DFT results

β-silicon nitride, carbon dopant on a silicon site paired with the hydrogen interstitial (C_Si–H_i), charge 0, spin 1/2, about Cs symmetry, nucleus: N with 1 C at 1.44 Å and 2 Si at 1.77 Å, 1.44 Å from the atom with the most spin
functional: PBEsol on HSE06 geometries
remark: this charge is never the stable one
isotropic ¹⁴N hyperfine coupling a: -2.50 MHz
axial ¹⁴N hyperfine coupling b (A∥ = a + 2b): 4.24 MHz
net spin on the atom (in its Voronoi cell): 0.087 electrons